tetragonal ZnBe3Te4 (102) (#121), slab: large
functional: the study of adsorption in HSE06 (starting from r²SCAN+rVV10's structures)
HSE06 adsorption energy of CO: -0.70 eV

MgHg2Te3 (Cc), (010) surface
functional: the study of adsorption in HSE06 (starting from r²SCAN+rVV10's structures)
HSE06 adsorption energy of CO: -0.33 eV

Ag2C6H3O4SBr·H2O (P21/c), (010) surface
functional: the study of adsorption in HSE06 (starting from r²SCAN+rVV10's structures)
HSE06 adsorption energy of CO: -0.28 eV

cesium silver bismuth chloride double perovskite (110) (#225)
functional: the study of adsorption in HSE06 (starting from r²SCAN+rVV10's structures)
HSE06 adsorption energy of CO: -0.212 eV

zinc-blende ZnSe (F-43m), (100) surface, slab: large
functional: the study of adsorption in HSE06 (starting from r²SCAN's structures)
HSE06 adsorption energy of CO: -0.08 eV

orthorhombic SbAsSe3 (001) (#62)
functional: the study of adsorption in HSE06 (starting from r²SCAN+rVV10's structures)
HSE06 adsorption energy of CO: -0.02 eV

rhombohedral Cu2FeSn3S8 (10-11) (#166)
functional: the study of adsorption in HSE06 (starting from r²SCAN+rVV10's structures)
HSE06 adsorption energy of CO: -0.47 eV

double perovskite Ba2CaMoO6 (110), slab: large
functional: the study of adsorption in HSE06 (starting from r²SCAN's structures)
HSE06 adsorption energy of CO: -0.23 eV

monoclinic AgHC2O2 (101) (#14), slab: large
functional: the study of adsorption in HSE06 (starting from r²SCAN+rVV10's structures)
HSE06 adsorption energy of CO: -0.49 eV

MoAlGe (F222), (311) surface
functional: the study of adsorption in HSE06 (starting from r²SCAN's structures)
remark: on one of two sides that nearly tie
HSE06 adsorption energy of CO: -2.18 eV

cubic Mg3CdTe4 (110) (#215), slab: large
functional: the study of adsorption in HSE06 (starting from r²SCAN+rVV10's structures)
HSE06 adsorption energy of CO: -0.47 eV

rhombohedral Ga2Hf5N3 (01-12) (#166)
functional: the study of adsorption in HSE06 (starting from r²SCAN's structures)
HSE06 adsorption energy of CO: -1.307 eV

stibnite antimony trisulfide (100), slab: large
functional: the study of adsorption in HSE06 (starting from r²SCAN+rVV10's structures)
HSE06 adsorption energy of CO: -0.01 eV

orthorhombic Nb2Pd3Se8 (110) (#55)
functional: the study of adsorption in HSE06 (starting from r²SCAN+rVV10's structures)
HSE06 adsorption energy of CO: -0.57 eV

orthorhombic Ag2HgSiO4 (010) (#42)
functional: the study of adsorption in HSE06 (starting from r²SCAN's structures)
HSE06 adsorption energy of CO: -0.99 eV

rhombohedral Ru2Pt (0001) (#166)
functional: the study of adsorption in HSE06 (starting from r²SCAN's structures)
HSE06 adsorption energy of CO: -1.391 eV

NaAcS2 (I41/amd), (001) surface
functional: the study of adsorption in HSE06 (starting from r²SCAN+rVV10's structures)
HSE06 adsorption energy of CO: -0.23 eV

tetradymite-type Bi2Te2Se (0001) (#166)
functional: the study of adsorption in HSE06 (starting from r²SCAN+rVV10's structures)
HSE06 adsorption energy of CO: 0.01 eV

tetragonal bismuth oxybromide (001)
functional: the study of adsorption in HSE06 (starting from r²SCAN+rVV10's structures)
HSE06 adsorption energy of CO: 0.01 eV

Bi14PdBr16 (P-1), (1-10) surface
functional: the study of adsorption in HSE06 (starting from r²SCAN+rVV10's structures)
HSE06 adsorption energy of CO: -0.06 eV

trigonal GST-147 (10-13)
functional: the study of adsorption in HSE06 (starting from r²SCAN+D4's structures)
HSE06 adsorption energy of CO: -0.02 eV

beta-magnesium molybdate (110)
functional: the study of adsorption in HSE06 (starting from r²SCAN's structures)
HSE06 adsorption energy of CO: -0.21 eV

tetragonal K4UO5 (001) (#87), slab: large
functional: the study of adsorption in HSE06 (starting from r²SCAN's structures)
HSE06 adsorption energy of CO: -0.88 eV

AgHgS (C2/m), (201) surface
functional: the study of adsorption in HSE06 (starting from r²SCAN's structures)
HSE06 adsorption energy of CO: -0.02 eV

PtGa (P213), (100) surface
functional: the study of adsorption in HSE06 (starting from r²SCAN's structures)
HSE06 adsorption energy of CO: -1.325 eV

monoclinic MgSnAsP (010) (#9), slab: large
functional: the study of adsorption in HSE06 (starting from r²SCAN's structures)
HSE06 adsorption energy of CO: -0.54 eV

triclinic RuMo2Se4 (100) (#2)
functional: the study of adsorption in HSE06 (starting from r²SCAN+rVV10's structures)
HSE06 adsorption energy of CO: -1.29 eV

chalcopyrite copper aluminum disulfide (110)
functional: the study of adsorption in HSE06 (starting from r²SCAN's structures)
HSE06 adsorption energy of CO: -0.49 eV

BeGeP2 (I-42d), (110) surface
functional: the study of adsorption in HSE06 (starting from r²SCAN's structures)
HSE06 adsorption energy of CO: -0.64 eV

kesterite Ag2ZnSnTe4 (100)
functional: the study of adsorption in HSE06 (starting from r²SCAN's structures)
HSE06 adsorption energy of CO: -0.30 eV

takedaite (calcium orthoborate), (0001) surface
functional: the study of adsorption in HSE06 (starting from r²SCAN's structures)
HSE06 adsorption energy of CO: -0.17 eV
HSE06 adsorption energy of H2O: -0.70 eV
HSE06-calculated ΔΔE_ads(CO − H2O): 0.54 eV

Sb2AsSe2 (C2/m), (20-1) surface
functional: the study of adsorption in HSE06 (starting from r²SCAN+rVV10's structures)
HSE06 adsorption energy of CO: -0.04 eV